Formula & Space group & System & Functional & Remark & Result \\
\hline
amorphous indium-zinc oxide (2:1 In:Zn) & - & O atom (bonded to 3 In; 2.74 Å from the defect) at interstitial H (charge -1; as H on metal; nearest metals Zn at 1.6 Å, Zn at 1.8 Å, Zn at 2.9 Å, In at 2.9 Å and In at 3.1 Å) & r²SCAN & such values missed their lab check; a learned potential made the glass; usually not the lowest form at this charge & quadrupole coupling C_Q of ¹⁷O -2.77 MHz; field-gradient asymmetry η 0.81 \\
two-dimensional WS2 monolayer & - & one impact of a neutral 15 eV Ar atom, incident along the normal, aimed at a point 0.1 Å from the highest W atom, on a line that passes 1.77 Å from S at the top and 1.80 Å from S at the top, slab at 0 K, at the moment of the greatest force on the projectile & PBEsol on r²SCAN geometries & not checked against measurements; one trajectory, not a mean & potential energy (relative to the slab at rest and the projectile far away) 8.43 eV \\
amorphous gallium-zinc oxide (1:5 Ga:Zn) & - & O atom (bonded to 3 Zn; 3.52 Å from the defect) at an O vacancy holding two H (charge +2; as one H on metal and a hydroxyl; the missing O was bonded to 4 Zn; nearest metals Zn at 1.9 Å, Zn at 1.9 Å, Zn at 2.3 Å, Zn at 2.9 Å and Zn at 3.1 Å) & HSE06 on r²SCAN geometries & such values missed their lab check; a learned potential made the glass & quadrupole coupling C_Q of ¹⁷O 4.43 MHz \\
amorphous In-Ga-Zn-O (In:Ga:Zn = 3:1:1) & - & O atom (bonded to 3 In and 1 Zn; 3.68 Å from the defect) at an O vacancy with one H 3.9 Å away (charge +1; as H on metal; the missing O was bonded to 1 In and 3 Zn; the metals nearest to the vacant site are Zn at 2.0 Å, Zn at 2.1 Å, Zn at 2.4 Å, In at 2.5 Å and In at 3.0 Å) & LAK on r²SCAN geometries & such values missed their lab check; a learned potential made the glass & quadrupole coupling C_Q of ¹⁷O 1.73 MHz \\
amorphous Si3N4 with 4.3 NH2 and 4.3 NH per nm² & - & etch step (*N)3Si(NH2) + HCl(g) → (*N)2SiCl(NH2) + *NH (HCl breaking the Si-N back bond), four-coordinate silicon site, initial bond distances to nitrogen 1.73, 1.73, 1.79 and 1.79 Å, 1.16 nm² cell & rev-vdW-DF2//r²SCAN+rVV10 & r2SCAN+rVV10 missed its lab check on barriers; a higher saddle may lie on the way; its edge-sharing tetrahedra may be unusually reactive; one patch of a glass that a learned potential made; one site of one small amorphous model; the saddle covers only a later part of the step; the saddle covers only part of the step; the surface is metastable, as it has a lower form & reverse barrier 0.02 eV \\
α-aluminum(III) oxide & R-3c, No. 167 & carbon–lanthanum complex (C_Al–La_Al), charge 0, C1 symmetry, local vibrational mode: the 3rd highest of 3, mainly a stretch of O-C & PBEsol at r²SCAN's lattice & its lab check passed, but had no case like this & harmonic wavenumber 931 cm-1 \\
initially clean Mo(100) with 2.5 F atoms added per nm² & - & recoil ejection of Mo from the surface, Mo kicked along the outward surface normal with 7.291 eV, bonded by 9 Mo-Mo and 1 Mo-F bonds, 1.70 Å beneath the topmost atom, 0.79 nm² supercell, T = 0 K, single trajectory & r²SCAN molecular dynamics & - & greatest force pulling the Mo back 5.25 eV/Å; rise of the Mo at the greatest force 0.55 Å; angle of its flight from the normal (as the Mo comes clear) 34 degrees; kinetic energy of its lateral motion (as the Mo comes clear) 0.12 eV; kinetic energy of the slab (as the Mo comes clear) 0.44 eV; largest displacement in the slab (as the Mo comes clear) 2.94 Å \\
silicon carbodiimide nitride (Si2CN4) & Aea2, No. 41 & platinum substituting for silicon & DD-RSH-CAM & not converged with the cell's size; spin-orbit coupling matters here, and is left out; less sure for a partly filled d or f shell; a charge may not be stable; the carriers may be the host's own & transition level above valence band (+2/+1) 0.26 eV; transition level below conduction band (+2/+1) 7.19 eV \\
WSi2 & I4/mmm & interstitial Si, in an open site, not as a dumbbell, lowest such form found & RPBE + dilute-defect thermodynamics & not checked against measurements; may not be converged with the cell's size & effective (Arrhenius) formation energy at 300 °C (stoichiometric crystal) 5.66 eV; effective (Arrhenius) formation energy at 300 °C (0.2 at.% excess Si) 4.80 eV; effective (Arrhenius) formation energy at 300 °C (0.2 at.% excess W) 7.24 eV \\
SiHCl3 on Ni/Si-terminated NiSi(111) with preadsorbed acac (1.9 nm⁻²) & - & 1.54 nm² cell, acac: acetylacetonate & RPBE//rev-vdW-DF2 & the same calculation in rev-vdW-DF2 missed its lab check on clean surfaces; the clean surface's cell may differ in width & change in adsorption energy from the clean surface (positive if weaker) 0.11 eV \\
O vacancy close to the o-Hf0.5Zr0.5O2(100)/a-Al2O3 heterointerface & - & z = 4.2 Å into a-Al2O3 (z = 0 at interface 1), bonding neighbors: 3 Al & HSE & one site in one model; not converged with the cell's size; a lower structure may be missing; this method missed its lab check & effective correlation energy U (charge +1) -0.23 eV \\
isolated neutral V–Ru diatomic system & - & b = 0 trajectory on the lowest electronic state found, as a function of relative translational energy & scalar-relativistic CCSD(T) & not checked against measurements; a point of its curve is missing; less sure, as one determinant describes the pair poorly & distance of closest approach (at 1 eV) 1.485 Å; distance of closest approach (at 3 eV) 1.445 Å \\
the aqueous cleavage of the Si-N bond of Si(OH)3-NH2 (a cluster model of silicon nitride) by OH⁻ & - & 6 further explicit waters, etchant at 1 mol/L, associative path & ωB97M-V/SMD//B3LYP-D4 & this method missed its lab check; ωB97M-V's Si-N barriers are far below those from measured etch rates & Gibbs energy barrier at 25 °C (largest rise from the reactants or any minimum reached first) 49.5 kJ/mol; log10 of the Eyring rate per bond in s⁻¹ (25 °C, 1 mol/L of etchant) 4.1; log10 of the second-order Eyring rate constant per bond in L mol⁻¹ s⁻¹ (25 °C, dilute limit) 6.9 \\
cubic lanthanum sesquioxide & - & palladium substituting for lanthanum, lattice site of multiplicity 8 and Wyckoff letter a, bonded to 6 O, bond lengths averaging 2.45 Å & HSE & this charge state isn't settled & distance from the Pd atom to its nearest neighbour, O (charge -1) 2.16 Å; displacement of the Pd atom from the lattice site (charge -1) 0.00 Å; distance from the Pd atom to its nearest neighbour, O (charge -2) 2.09 Å; displacement of the Pd atom from the lattice site (charge -2) 1.27 Å; distance from the Pd atom to its nearest neighbour, O (charge -3) 2.09 Å; displacement of the Pd atom from the lattice site (charge -3) 1.49 Å \\
reaction Ti(C6H6)2* → Ti(cyclo[CCHCHCHCHCH])(C6H6)* + H* on Si-terminated C54-TiSi2(111) precovered with 13.2 H per nm² & - & cell cross-section 1.82 nm^2 & RPBE//rev-vdW-DF2 & the layer has a lower arrangement that the search missed; the surface itself rearranges; counts from the reactant's rearranged layer; the search may have missed a lower arrangement of the layer; may include a further rebuilding of the surface; it binds differently on the clean surface & energy of the transition state less that on the clean surface, both relative to the gas 0.61 eV \\
atomic N adsorbed on α-cristobalite SiO2(101) with 4.9 Cl per nm² & - & coverage 0.61 per nm², reacted: NCl (with Cl from the surface, on Si) & ωB97M-V//r²SCAN+rVV10 & not checked against measurements; other products may be lower & reactive adsorption energy from the gas (negative if exothermic) -1.34 eV \\